{"compound": "AgBa2O6W", "space_group": "I4/mmm", "method": "r2SCAN", "net magnetization [μ_B/atom]": 0.1}
{"compound": "ClCrS", "space_group": "I4_1md", "method": "PBE", "volume per atom [Å3/atom]": 20}
{"compound": "Fe2CrSi", "space_group": "Fm-3m", "method": "r2SCAN", "volume per atom [Å3/atom]": 11}
{"compound": "B4CeIr4", "space_group": "P4_2/n", "method": "r2SCAN", "E_form [eV per atom]": -0.6}
{"compound": "OsGa2Al", "space_group": "P42/mnm", "method": "PBE", "theoretical density [g/cm³]": 8.14, "energy relative to competing phases [meV atom⁻¹]": 65, "cohesive energy per atom [eV per atom]": 4.54}
{"compound": "AuCeSn", "space_group": "P6_3mc", "method": "r2SCAN", "maximum local magnetic moment [μB]": 1.04, "magnetization [T]": 0.00, "ferromagnetic stabilization energy relative to the lowest competing magnetic order [meV per magnetic atom]": -7}
{"compound": "GeI2", "space_group": "R-3m", "method": "r²SCAN+D4", "theoretical density [g/cm³]": 4.95, "energy relative to competing phases [meV atom⁻¹]": -25}
{"compound": "F6HfLiRb", "space_group": "F-43m", "method": "r2SCAN", "electronic part of the relative permittivity at the r²SCAN level": 2.07}
{"compound": "AuKRb2Se2", "space_group": "R3m", "method": "r²SCAN+rVV10", "energy relative to competing phases [meV atom⁻¹]": 14}
{"compound": "NaBaBi", "space_group": "P63mc", "method": "PBE", "E_form [eV per atom]": -0.7}
{"compound": "SSb2Te2", "space_group": "P-3m1", "method": "r²SCAN+D4", "E_form [eV per atom]": -0.2}
{"compound": "AsBe2CuS", "space_group": "P4/nmm", "method": "r²SCAN+rVV10", "volume per atom [Å3/atom]": 15}
{"compound": "EuIn", "space_group": "Pm-3m", "method": "PBE", "maximum local magnetic moment [μB]": 6.84, "magnetization [T]": 0.00, "abs((N_↑ − N_↓)/(N_↑ + N_↓)) at E_F [%]": 0.0, "ferromagnetic stabilization energy relative to the lowest competing magnetic order [meV per magnetic atom]": -10}
{"compound": "CrNiSi", "space_group": "Pnma", "method": "r2SCAN", "B_0 [GPa]": 151}
{"compound": "Ba2OTe2", "space_group": "Immm", "method": "PBE", "E_form [eV per atom]": -1.5}
{"compound": "Gd2MgPd2", "space_group": "P4/mbm", "method": "PBE", "volume per atom [Å3/atom]": 23}
{"compound": "B4Fe3NiZn", "space_group": "Imm2", "method": "r2SCAN", "volume per atom [Å3/atom]": 9}
{"compound": "zircon-type CaCrO4", "system": "element: Li", "method": "r²SCAN+U", "average lithium insertion voltage [V]": 2.49, "specific capacity Q at full Li insertion [mAh/g]": 164}
{"compound": "Na2O5SiV", "space_group": "P4/nmm", "method": "r2SCAN", "theoretical density [g/cm³]": 3.26, "energy relative to competing phases [meV atom⁻¹]": -6, "cohesive energy per atom [eV per atom]": 5.48}
{"compound": "Li3Si", "space_group": "Fm-3m", "method": "PBE", "E_form [eV per atom]": -0.2}
{"compound": "Cs2LaO6Re", "space_group": "Fm-3m", "method": "PBE", "theoretical density [g/cm³]": 6.78, "energy relative to competing phases [meV atom⁻¹]": 103, "cohesive energy per atom [eV per atom]": 5.38}
{"compound": "HgIn", "space_group": "R-3m", "method": "r2SCAN", "net magnetization [μ_B/atom]": 0.0}
{"compound": "C2TaV2", "space_group": "P6_3/mmc", "method": "r2SCAN", "calculated band-gap energy [eV]": 0.0}
{"compound": "Co9MoTi2", "space_group": "R3m", "method": "r2SCAN", "maximum local magnetic moment [μB]": 1.53, "magnetization [T]": 0.63, "abs((N_↑ − N_↓)/(N_↑ + N_↓)) at E_F [%]": 42}
{"compound": "Se", "space_group": "Pm-3m", "method": "r²SCAN+D3", "net magnetization [μ_B/atom]": 0.0}
{"compound": "LaFeSi", "space_group": "P4/nmm", "method": "r²SCAN+rVV10", "calculated band-gap energy [eV]": 0.0}
{"compound": "Hg2PrTe4Tl", "space_group": "P-3m1", "method": "r²SCAN+rVV10", "shear modulus μ [GPa]": 11, "Young's modulus of elasticity [GPa]": 29.9}
{"compound": "Tc2RuPd", "space_group": "P63/mmc", "method": "r2SCAN", "theoretical density [g/cm³]": 11.84, "cohesive energy per atom [eV per atom]": 5.71, "density of states at the Fermi level [per eV per atom]": 1.10}
{"compound": "Cs4KGdO4", "space_group": "R3", "method": "PBE", "calculated band-gap energy [eV]": 0.9}
{"compound": "β-O5PV2", "space_group": "I4_1/amd", "method": "r²SCAN+U", "theoretical density [g/cm³]": 3.92, "energy relative to competing phases [meV atom⁻¹]": -39, "density of states at the Fermi level [per eV per atom]": 0.06}
{"compound": "WNiB", "space_group": "Pnma", "method": "r2SCAN", "E_form [eV per atom]": -0.4}
{"compound": "Rb2PtAs2", "space_group": "Cmcm", "method": "HSE06", "volume per atom [Å3/atom]": 31}